First-principles data

## 4H-SiC (space group P63mc), B on C's site next to Ge on Si's site, 4H polytype, charge -1, on the C site with 4 Si at 1.89 Å and the Si site with 4 C at 1.89 to 1.90 Å
r2SCAN results
remark: such values missed their lab check
mean initial-state C 1s binding energy shift of 3 atoms at 2.5 Å from the defect centre, relative to the pristine crystal: -0.40 eV
mean initial-state C 1s binding energy shift of 2 atoms at 3.2 Å from the defect centre, relative to the pristine crystal: -0.46 eV
mean initial-state C 1s binding energy shift of 3 atoms at 3.9 Å from the defect centre, relative to the pristine crystal: -0.48 eV